Calculated properties

formula & symmetry & case & method & remark & result \\
\hline
rutile TiO$_2$ & - & Os$_{\mathrm{Ti}}$ center, net spin 1 μB at charge -1 and 0 μB at charge -2 & HISS & the spin is unsure; a lower electronic state was found; depends on the cell's size; the host also self-traps holes; such values missed their lab check & vertical photoluminescence energy for hole capture at charge -2 3.22 eV \\
3C-SiC & #216 & Sc$_{\mathrm{Si}}$ center, net spin 1 μB at charge 0 and 0 μB at charge -1 & DD-r²SCAN & such values missed their lab check & E$_{em}$ for electron capture at q = 0 (vertical, if radiative) 1.36 eV; vertical absorption energy for exciting an electron from the defect at charge -1 to the conduction band 2.31 eV; vertical photoluminescence energy for hole capture at charge -1 0.29 eV; vertical photoionization energy for hole emission from charge state 0 1.24 eV \\
AlN & - & N$_{\mathrm{i}}$ center, net spin 1 μB at charge +2 and 2 μB at charge +1 & DFT-r2SCAN & one charge would lose its carrier to a band; such energies were too low in their lab check & E$_{em}$ for electron capture at q = +2 (vertical, if radiative) 3.83 eV; vertical photoionization energy for hole emission from charge state +2 1.08 eV \\
ordered Hf$_{0.5}$Zr$_{0.5}$O$_2$ & #7 & V$_{\mathrm{O}}$–V$_{\mathrm{O}}$ complex, on the O site with 2 Hf + 2 Zr neighbours at a mean 2.19 Å and the O site with 2 Hf + 2 Zr neighbours at a mean 2.19 Å, net spin 1 μB at charge +1 and 0 μB at charge 0, in a metastable form at charge +1 & DD-r²SCAN & such values missed their lab check & E$_{em}$ for electron capture at q = +1 (vertical, if radiative) 1.20 eV; vertical absorption energy for exciting an electron from the defect at charge 0 to the conduction band 2.78 eV \\
InGaZnO4 & P2/m & interstitial O next to interstitial O, with its cations ordered, net spin 1 μB at charge +1 and 0 μB at charge 0 & DFT-HSE06 & one charge is never the lowest (negative U); the pair isn't bound at some charges; such energies were too low in their lab check & E$_{em}$ for electron capture at q = +1 (vertical, if radiative) 0.52 eV; vertical photoionization energy for hole emission from charge state +1 2.50 eV \\
C & Fd-3m & Y on C's site, net spin 1 μB at charge +2 and 0 μB at charge +1 & DFT-r2SCAN & may be a broken-symmetry spin state; the spin is unsure; one charge would lose its carrier to a band; such energies were too low in their lab check & E$_{em}$ for electron capture at q = +2 (vertical, if radiative) 4.34 eV \\
bixbyite In2O3 & Ia-3 & N on O's site, net spin 0 μB at charge +5 and 1 μB at charge +4 & DD-r²SCAN & it has rearranged away from the named sites; an unsure charge correction; the same atoms are lower as another defect; such values missed their lab check & E$_{em}$ for electron capture at q = +5 (vertical, if radiative) 1.52 eV \\
hafnon (HfSiO$_4$) & - & Co$_{\mathrm{Hf}}$ center, net spin 6 μB at charge +1 and 5 μB at charge 0 & DFT-HSE06 & the same atoms are lower as another defect; the spin is unsure; such energies were too low in their lab check & E$_{em}$ for electron capture at q = +1 (vertical, if radiative) 5.66 eV; vertical photoionization energy for hole emission from charge state +1 1.58 eV \\
alpha-Al2O3 & R-3c & interstitial Ta, net spin 2 μB at charge +1 and 1 μB at charge 0 & DD-r²SCAN & such values missed their lab check & E$_{em}$ for electron capture at q = +1 (vertical, if radiative) 0.51 eV; vertical absorption energy for exciting an electron from the defect at charge 0 to the conduction band 3.70 eV; vertical photoluminescence energy for hole capture at charge 0 6.45 eV; vertical photoionization energy for hole emission from charge state +1 9.64 eV \\
ZrSiO$_4$ & #141 & V$_{\mathrm{Si}}$ center, net spin 1 μB at charge -3 and 0 μB at charge -4 & DD-r²SCAN & one charge is never the lowest (negative U); such values missed their lab check & E$_{em}$ for electron capture at q = -3 (vertical, if radiative) 2.32 eV; vertical absorption energy for exciting an electron from the defect at charge -4 to the conduction band 5.80 eV; vertical photoluminescence energy for hole capture at charge -4 1.88 eV; vertical photoionization energy for hole emission from charge state -3 5.36 eV \\
m-HfO$_2$ & - & Sr$_{\mathrm{Hf}}$–Li$_{\mathrm{i}}$ complex, net spin 1 μB at charge 0 and 0 μB at charge -1, in a metastable form at charge -1 & HISS & one charge is never the lowest (negative U); such values missed their lab check & E$_{em}$ for electron capture at q = 0 (vertical, if radiative) 3.37 eV \\
zinc blende ZnS & #216 & N$_{\mathrm{S}}$ center, net spin 1 μB at charge +2 and 0 μB at charge +1 & DD-r²SCAN & it has rearranged away from the named sites; such values missed their lab check & E$_{em}$ for electron capture at q = +2 (vertical, if radiative) 2.54 eV; vertical photoionization energy for hole emission from charge state +2 1.40 eV \\
monoclinic ZrO2 & P21/c & As on O's site, on the O site with 3 Zr neighbours at a mean 2.09 Å, net spin 0 μB at charge +1 and 1 μB at charge 0, in a metastable form at charge +1 & DD-r²SCAN & it has rearranged away from the named sites; a lower electronic state was found; one charge is never the lowest (negative U); the host also self-traps holes; such values missed their lab check & vertical photoluminescence energy for hole capture at charge 0 2.16 eV; vertical photoionization energy for hole emission from charge state +1 5.59 eV \\
Ge & - & V$_{\mathrm{Ge}}$–Li$_{\mathrm{i}}$ complex, net spin 2 μB at charge -1 and 1 μB at charge -2 & DFT-r2SCAN & the spin is unsure; depends on the cell's size; less sure for a partly filled level; such energies were too low in their lab check & E$_{em}$ for electron capture at q = -1 (vertical, if radiative) 0.17 eV; vertical absorption energy for exciting an electron from the defect at charge -2 to the conduction band 0.23 eV; vertical photoluminescence energy for hole capture at charge -2 0.21 eV; vertical photoionization energy for hole emission from charge state -1 0.28 eV \\
h-BN & #194 & V$_{\mathrm{B}}$ center, net spin 1 μB at charge -2 and 0 μB at charge -3, in a metastable form at charge -2 & DD-r²SCAN & an unsure charge correction; such values missed their lab check & E$_{em}$ for electron capture at q = -2 (vertical, if radiative) 1.05 eV; vertical absorption energy for exciting an electron from the defect at charge -3 to the conduction band 3.29 eV; vertical photoluminescence energy for hole capture at charge -3 3.45 eV; vertical photoionization energy for hole emission from charge state -2 5.69 eV \\
CaF2 & Fm-3m & O on F's site, net spin 1 μB at charge 0 and 0 μB at charge -1 & DFT-HSE06 & such energies were too low in their lab check & E$_{em}$ for electron capture at q = 0 (vertical, if radiative) 3.21 eV; vertical photoionization energy for hole emission from charge state 0 6.24 eV \\
cubic Sc2O3 & Ia-3 & Mg on Sc's site, on the Sc site with 6 O neighbours at a mean 2.12 Å, net spin 2 μB at charge +1 and 1 μB at charge 0 & DFT-HSE06 & the same atoms are lower as another defect; such energies were too low in their lab check & E$_{em}$ for electron capture at q = +1 (vertical, if radiative) 3.83 eV; vertical photoionization energy for hole emission from charge state +1 1.88 eV \\
rutile SnO$_2$ & - & Mg$_{\mathrm{Sn}}$ center, net spin 3 μB at charge +1 and 2 μB at charge 0 & DD-r²SCAN & the same atoms are lower as another defect; the spin is unsure; such values missed their lab check & E$_{em}$ for electron capture at q = +1 (vertical, if radiative) 1.65 eV; vertical photoionization energy for hole emission from charge state +1 2.34 eV \\
CdTe & - & Ta$_{\mathrm{Cd}}$ center, net spin 0 μB at charge +3 and 1 μB at charge +2 & HISS & such values missed their lab check & E$_{em}$ for electron capture at q = +3 (vertical, if radiative) 1.33 eV; vertical photoionization energy for hole emission from charge state +3 0.52 eV \\
ZnO & - & O$_{\mathrm{i}}$ center, net spin 1 μB at charge +1 and 0 μB at charge 0 & HISS & such values missed their lab check & E$_{em}$ for electron capture at q = +1 (vertical, if radiative) 0.96 eV; vertical photoionization energy for hole emission from charge state +1 2.51 eV \\
Si & - & Bi$_{\mathrm{Si}}$–C$_{\mathrm{i}}$ complex, net spin 1 μB at charge 0 and 0 μB at charge -1 & DFT-HSE06 & such energies were too low in their lab check & E$_{em}$ for electron capture at q = 0 (vertical, if radiative) 0.25 eV; vertical absorption energy for exciting an electron from the defect at charge -1 to the conduction band 0.45 eV; vertical photoluminescence energy for hole capture at charge -1 0.69 eV; vertical photoionization energy for hole emission from charge state 0 0.89 eV \\
β-Si$_3$N$_4$ & - & B$_{\mathrm{Si}}$–Si$_{\mathrm{N}}$ complex, on the N site with 3 Si neighbours at a mean 1.74 Å, net spin 1 μB at charge -1 and 0 μB at charge -2, in a metastable form at charge -1 & DD-r²SCAN & one charge is never the lowest (negative U); the same atoms are lower as another defect; such values missed their lab check & E$_{em}$ for electron capture at q = -1 (vertical, if radiative) 1.77 eV; vertical absorption energy for exciting an electron from the defect at charge -2 to the conduction band 3.68 eV; vertical photoluminescence energy for hole capture at charge -2 3.27 eV; vertical photoionization energy for hole emission from charge state -1 5.18 eV \\
sinoite (Si$_2$N$_2$O) & - & Ti$_{\mathrm{Si}}$ center, net spin 2 μB at charge -2 and 1 μB at charge -3, in a metastable form at charge -2 & HISS & one charge is never the lowest (negative U); such values missed their lab check & E$_{em}$ for electron capture at q = -2 (vertical, if radiative) 1.61 eV; vertical absorption energy for exciting an electron from the defect at charge -3 to the conduction band 4.19 eV; vertical photoluminescence energy for hole capture at charge -3 3.24 eV; vertical photoionization energy for hole emission from charge state -2 5.82 eV \\
alpha-quartz SiO$_2$ & - & F$_{\mathrm{O}}$–Mg$_{\mathrm{Si}}$ complex, net spin 0 μB at charge +1 and 1 μB at charge 0 & DD-r²SCAN & it has rearranged away from the named sites; a lower electronic state was found; such values missed their lab check & E$_{em}$ for electron capture at q = +1 (vertical, if radiative) 1.77 eV; vertical photoionization energy for hole emission from charge state +1 8.81 eV \\
zinc-blende ZnSe & F-43m & As on Se's site, net spin 0 μB at charge +1 and 1 μB at charge 0 & DD-r²SCAN & such values missed their lab check & E$_{em}$ for electron capture at q = +1 (vertical, if radiative) 0.13 eV; vertical photoionization energy for hole emission from charge state +1 2.67 eV \\
monoclinic Ga$_2$O$_3$ & - & vanadium-for-Ga substitution, on the Ga site with 4 O neighbours at a mean 1.84 Å, net spin 0 μB at charge +2 and 1 μB at charge +1, in a metastable form at charge +1 & DFT-r2SCAN & such energies were too low in their lab check & E$_{em}$ for electron capture at q = +2 (vertical, if radiative) 0.37 eV; vertical absorption energy for exciting an electron from the defect at charge +1 to the conduction band 2.67 eV \\
hexagonal La$_2$O$_3$ & #164 & C$_{\mathrm{O}}$ center, net spin 0 μB at charge +6 and 1 μB at charge +5, in a metastable form at charge +5 & DD-r²SCAN & it has rearranged away from the named sites; one charge is never the lowest (negative U); an unsure charge correction; the host also self-traps holes; such values missed their lab check & vertical photoluminescence energy for hole capture at charge +5 2.33 eV; vertical photoionization energy for hole emission from charge state +6 4.69 eV \\
GaN & - & O$_{\mathrm{N}}$–V$_{\mathrm{N}}$ complex, net spin 0 μB at charge +2 and 1 μB at charge +1, in a metastable form at charge +2 & DD-r²SCAN & the pair isn't bound at some charges; such values missed their lab check & E$_{em}$ for electron capture at q = +2 (vertical, if radiative) 0.30 eV; vertical absorption energy for exciting an electron from the defect at charge +1 to the conduction band 1.85 eV; vertical photoluminescence energy for hole capture at charge +1 1.84 eV; vertical photoionization energy for hole emission from charge state +2 3.39 eV \\
MgO & - & Sn$_{\mathrm{Mg}}$ center, net spin 1 μB at charge +1 and 0 μB at charge 0 & DD-r²SCAN & one charge is never the lowest (negative U); such values missed their lab check & E$_{em}$ for electron capture at q = +1 (vertical, if radiative) 1.50 eV; vertical absorption energy for exciting an electron from the defect at charge 0 to the conduction band 4.48 eV; vertical photoluminescence energy for hole capture at charge 0 4.14 eV; vertical photoionization energy for hole emission from charge state +1 7.12 eV \\
rhombohedral perovskite LaAlO$_3$ & - & Mg$_{\mathrm{Al}}$ center, net spin 1 μB at charge 0 and 0 μB at charge -1 & HISS & such values missed their lab check & E$_{em}$ for electron capture at q = 0 (vertical, if radiative) 3.96 eV; vertical photoionization energy for hole emission from charge state 0 2.20 eV \\
AlAs & - & V$_{\mathrm{Al}}$ center, net spin 3 μB at charge 0 and 2 μB at charge -1 & DFT-HSE06 & the spin is unsure; such energies were too low in their lab check & E$_{em}$ for electron capture at q = 0 (vertical, if radiative) 1.05 eV; vertical absorption energy for exciting an electron from the defect at charge -1 to the conduction band 1.61 eV; vertical photoluminescence energy for hole capture at charge -1 0.47 eV; vertical photoionization energy for hole emission from charge state 0 1.03 eV \\